compound  system  theory  work function (9.2 per nm²) [eV]  mean Bader charge per adsorbate (9.2 per nm²) [e]
NO on Mo(111)  1.2 nm² cell  rev-vdW-DF2  6.00  -1.14